First-principles data

crystal & space group & theory & volume [Å³ per atom] \\
\hline
hexagonal Br5 Mn1 Tl3 & P6₃/mcm & r²SCAN+U+rVV10 & 30.0 \\